First-principles data

crystal, system, theory, remark, ¹¹⁵In NMR quadrupolar coupling parameter C_Q [MHz]
amorphous InGaZnO4 with a low mass density of 5.24 g cm⁻³, "In atom (bonded to 5 O; 3.07 Å from the defect) at interstitial H (charge -1; as a hydroxyl; nearest metals Ga at 2.4 Å, Zn at 2.5 Å, Ga at 2.6 Å, Zn at 2.6 Å and Zn at 3.0 Å)", HSE06 on r2SCAN geometries, "such values missed their lab check, which had only other elements; a learned potential made the glass; metals trap two of the electrons, and in HSE06 such forms are almost never as stable as charge +1; includes a lasting rearrangement of the glass", -231